- amorphous InGaZnO4 with a low mass density of 4.75 g cm⁻³, Ga atom (neighbours O at 1.79, 1.80 and 1.84 Å; nearest metal Zn at 2.85 Å; 1.9 Å from the defect) at an O vacancy (charge +1; the missing O was bonded to 2 In and 1 Ga; nearest metals In at 1.6 Å, Ga at 1.9 Å, Zn at 2.5 Å, In at 2.8 Å and Ga at 3.0 Å): r²SCAN (remark: not checked against measurements; a learned potential made the glass; this method's Ga and In couplings were 30 to 70% too small in two measured radicals; the isotropic part lacks core polarization; this form is never the stable one in HSE06) isotropic ⁶⁹Ga hyperfine coupling 381 MHz, principal ⁶⁹Ga hyperfine value (smallest in size) 337 MHz, principal ⁶⁹Ga hyperfine value (middle in size) 339 MHz, principal ⁶⁹Ga hyperfine value (largest in size) 467 MHz
- bare Ru(0001), reaction [C4H7O2]* + Ru(EtCp)2 → EtCp* + [C4H7O2]Ru(EtCp)* (Ru(EtCp)2 = bis(ethylcyclopentadienyl)ruthenium) at a full inhibitor layer of butanoic acid (bound by nPrCOOH → C4H7O2* + ½ H2; 6.3 per nm²), 1.57 nm² cell, gas at 10 Pa: transition-state theory on r²SCAN+rVV10 (remark: not checked against measurements; a structure isn't fully relaxed; a surface atom is drawn up, over an unknown barrier; from a constrained structure, not a true saddle; with estimated vibrations) log10 of the prefactor of the reaction from the adsorbed state in s⁻¹ (250 °C) 12.8, log10 of the rate constant of the reaction from the adsorbed state in s⁻¹ (250 °C) -94.7
- the aqueous oxidation of the Si-Ge bond of SiH2F-GeH3 (a cluster model of SiGe) by HO2⁻, 3 further explicit waters, etchant at 1 mol/L, multistep oxidation: ωB97M-V/SMD//B3LYP-D4 (remark: this method missed its lab check) electronic energy of the reactant complex relative to the separated reactants -21.2 kJ/mol, electronic energy of the intermediate relative to the separated reactants (adduct) -95.7 kJ/mol, electronic energy of the second transition state relative to the separated reactants (Ge-O forms, Si-Ge breaks and O-O breaks) -56.5 kJ/mol, electronic energy of the product complex relative to the separated reactants -540.6 kJ/mol
- IrF6* + B* → IrF5* + BF* on Ir(111): harmonic transition-state theory on rev-vdW-DF2 (remark: this method missed its lab check on barriers; the saddle is only one stage's, and another may be higher; DFT didn't follow the whole path) log10 of the forward rate constant in s⁻¹ (200 °C, per site at unit coverages) 8.1, log10 of the forward rate constant in s⁻¹ (300 °C, per site at unit coverages) 8.8, log10 of the forward rate constant in s⁻¹ (400 °C, per site at unit coverages) 9.4, log10 of the backward rate constant in s⁻¹ (300 °C, per site at unit coverages) -16.7
- α-cristobalite SiO2(101) surface with 4.9 single silanols/nm², etch step (*O)3Ti(OH) + HF(g) → (*O)3TiF + H2O(g) (HF replacing OH; Ti in place of the reacting Si atom), 1.63 nm² cell: rev-vdW-DF2//r²SCAN+rVV10 (remark: not checked against measurements) reaction energy (from the separated reactants to the separated products) -0.39 eV, reaction energy (from the separated reactants to the adsorbed products, before desorption) -1.06 eV, desorption energy of the gaseous product 0.67 eV
- hexagonal GaN, point defect Li_Ga, in its lowest form at each charge: HSE06 (remark: not checked against measurements) change in formation energy at a hydrostatic volume change of -1.5% (charge 0) 62 meV, change in formation energy at a hydrostatic volume change of +1.5% (charge 0) -72 meV, change in formation energy at -2% biaxial strain in the (001) plane (charge 0) 132 meV, change in formation energy at +2% biaxial strain in the (001) plane (charge 0) -216 meV, change in formation energy at -1% strain under uniaxial stress along [100] in the most favourable orientation (charge 0) 11 meV, change in formation energy at +1% strain under uniaxial stress along [100] in the most favourable orientation (charge 0) -56 meV
- the gas-phase reaction Sb(NEt2)3 → Sb(NEt2)2 + NEt2: CCSD(T)//PBE0-D3(BJ) (remark: not checked against measurements) bond dissociation enthalpy at 298 K 234.7 kJ/mol
- isolated slab with 3 metal-atom layers built from bulk P42/nmc Hf0.5Zr0.5O2 in the (110) orientation, indexed on a 3.6 × 3.6 × 5.2 Å cell, Hf and Zr in alternate planes, bare: r²SCAN+rVV10 (remark: not checked against measurements; the film left that phase as it relaxed, and what it became depends on the search; the k-mesh can miss a band edge) ionisation energy (mean of both faces) 7.54 eV, electron affinity (mean of both faces) 3.17 eV, computed band gap (counting any surface states) 4.4 eV
- amorphous oxide with a metal composition of In:Ga:Zn = 2:1:2, O atom (neighbours Zn at 2.00 Å (which has 4 O), Zn at 2.03 Å (4 O), In at 2.08 Å (4 O), In at 2.20 Å (5 O); 2.93 Å from the defect) at an O vacancy (charge 0; the missing O was bonded to 2 In and 2 Zn; nearest metals Zn at 1.8 Å, In at 1.9 Å, Zn at 2.2 Å, In at 2.5 Å and In at 2.9 Å), 1 eV broadening, energy scale calibrated to ZnO's measured peak: LAK with a full core hole on r²SCAN geometries (remark: such values missed their lab check; a learned potential made the glass; it may ionize in a larger cell) peak energy of the O K-edge absorption (5th of 5 peaks) 547.4 eV
- gaseous Si(iPr)F2, name: difluoro(isopropyl)silicon: binary-encounter-Bethe (BEB) theory on Hartree-Fock orbitals with an ωB97M-V threshold (remark: not checked against measurements) total electron-impact ionization cross section at 70 eV 11.9 Å², total electron-impact ionization cross section at 100 eV 11.9 Å², total electron-impact ionization cross section at 200 eV 9.86 Å², total electron-impact ionization cross section at 500 eV 6.00 Å², total electron-impact ionization cross section at 1000 eV 3.69 Å²
- the reaction Al(CH3)Cl2* → Al(CH3)Cl* + Cl* on Mo(110): harmonic transition-state theory on RPBE//rev-vdW-DF2 (remark: a pose with a barely broken bond is lower; no saddle, as the path falls straight to the products; a reactant or product has no intact minimum; further bonds break past the saddle) log10 of the backward rate constant in s⁻¹ (300 °C, per site at unit coverages) 11.5
- hydroxylated m-ZrO2(-111) with 4.5 bridging OH/nm², reaction [C4H9S]* + Hf(NMe2)4 → NMe2* + [C4H9S]Hf(NMe2)3 (Hf(NMe2)4 = tetrakis(dimethylamido)hafnium) at a full inhibitor layer of butanethiol (bound by BuSH + OH* → C4H9S* + H2O; 3.0 per nm²), 1.33 nm² cell: HSE06-D3(BJ)//r²SCAN+rVV10 (remark: not checked against measurements) reaction energy (from the separated reactants to the separated products) 0.80 eV
- H atom migration along the coincidence-matched Rh(111)/TiN(111) heterointerface with Ti-terminated TiN, matched at 16:13 surface cells, rotated by 13.9°, TiN strained by -0.4% and -0.4%: r²SCAN (remark: this method missed its lab check; an idealized interface) segregation energy from its most stable site in bulk Rh (negative if bound) -0.32 eV
- Ag at the fcc Rh Σ5 (210)[001] symmetric tilt GB, one solute atom per 0.81 nm²: r²SCAN (remark: this method missed its lab check) segregation energy from a substitutional site in bulk Rh (negative if bound) (most stable site) -0.81 eV
- (001)Si/Si3N4 structure, interstitial H (charge -1; 8.1 Å into the Si from the interface; nearest its centre are H at 0.0 Å, Si at 1.7 Å and Si at 2.4 Å) in a stack: PBEsol on HSE06 geometries (remark: atoms' shifts narrowly missed their lab check; one small model of the interface) initial-state Si 2p binding-energy shift caused by the defect (one atom 1.7 Å from the defect's centre) -0.42 eV, initial-state Si 2p binding-energy shift caused by the defect (one atom 2.4 Å from the defect's centre) -0.32 eV, initial-state Si 2p binding-energy shift caused by the defect (mean over 2 atoms 2.5 Å from the defect's centre) -0.32 eV, initial-state Si 2p binding-energy shift caused by the defect (mean over 3 atoms 2.6 Å from the defect's centre) -0.44 eV, initial-state Si 2p binding-energy shift caused by the defect (one atom 2.8 Å from the defect's centre) -0.26 eV, initial-state Si 2p binding-energy shift caused by the defect (mean over 2 atoms 2.9 Å from the defect's centre) -0.26 eV
- amorphous oxide with a metal composition of In:Ga:Zn = 2:1:3, O atom (of those within 4 Å) whose 1s level changes most at an O vacancy holding one H (charge -1; with two electrons trapped on metals): r²SCAN ΔSCF (remark: not checked against measurements; a learned potential made the glass; some sites may ionize in a larger cell; some sites include a lasting rearrangement of the glass; most sites are probably less stable than at charge +1) scatter (1σ) of the core-level O 1s binding-energy shift (over 6 sites) 0.47 eV
- amorphous oxide with a metal composition of In:Ga:Zn = 1:1:2, 18 Ga atoms, defect-free, quenched sample 5: HSE06 on r²SCAN geometries (remark: such values missed their lab check; a learned potential made the glass) mean size of the quadrupole coupling C_Q of ⁷¹Ga (over all) 14.0 MHz, mean size of the quadrupole coupling C_Q of ⁷¹Ga (over the 17 bonded to 4 O) 13.6 MHz
- OsHfSi (P-62m), r2SCAN structure: r²SCAN with spin–orbit coupling ballistic conductance per area (across the (0001) plane) 0.816 ×10¹⁵ S/m², ballistic conductance per area (across the (10-10) plane) 0.246 ×10¹⁵ S/m², ballistic conductance per area (across the (11-20) plane) 0.245 ×10¹⁵ S/m², ballistic conductance per area (across the (10-11) plane) 0.711 ×10¹⁵ S/m²
- SiMe2Cl2 adsorbed on amorphous Al2O3 with 7.2 OH per nm², coverage 0.90 per nm², intact: HSE06-D3//r²SCAN+rVV10 (remark: not checked against measurements; one small patch, and a learned potential made the glass; the surface is metastable, as it has a lower form; at best metastable, as a reacted form is lower in r2SCAN+rVV10) adsorption energy (negative if bound) -0.84 eV
- the aqueous equilibrium [Al(C2H3O2)2(H2O)4]⁺ + C2H3O2⁻ ⇌ [Al(C2H3O2)3(H2O)3] + H2O, ligand, in any protonation state: acetate: r²SCAN-D4/SMD//B3LYP-D4 with no outer waters (remark: the same calculation in ωB97M-V/SMD missed its lab check; the method's mean absolute error on like measurements is 8.8 log units) log10 of the binding constant at 25 °C 10.4
- 2H-WSe2 (P63/mmc), point defect Pb_W: r²SCAN+rVV10 with HSE06 band edges (remark: spin-orbit coupling matters here, and is left out; a charge may not be stable) transition level above valence band (+1/0) 0.08 eV, transition level below conduction band (+1/0) 1.42 eV
- graphite(0001), one impact of a neutral 66 eV Ar atom, incident along the normal, on a line that passes 0.70 Å from C at the top and 0.72 Å from C at the top, slab at 0 K, depths below the host's highest atom, negative above it: r²SCAN molecular dynamics (remark: one trajectory, not a mean) kinetic energy of the projectile (at 0.7 fs) 66.02 eV, kinetic energy of the projectile (at 4.4 fs) 65.67 eV, kinetic energy of the projectile (at 8 fs) 62.85 eV, kinetic energy of the projectile (at 11.9 fs) 51.09 eV, kinetic energy of the projectile (at 15.5 fs) 31.87 eV, kinetic energy of the projectile (at 16.5 fs) 26.28 eV
- gas-phase DI channel e⁻ + CFClBr → 2e⁻ + CFBr⁺ + Cl: PBE0-D3(BJ)//ωB97X-D3(BJ) (remark: not checked against measurements) thermochemical threshold energy at 0 K 12.48 eV
- isolated neutral Co–Ag diatomic system, lowest electronic state found, relative to the separate atoms: scalar-relativistic CCSD(T) (remark: not checked against measurements) interaction energy (1.5 Å apart) 14.37 eV, interaction energy (1.6 Å apart) 8.891 eV, interaction energy (1.8 Å apart) 2.664 eV, interaction energy (2 Å apart) 0.091 eV, interaction energy (2.2 Å apart) -0.874 eV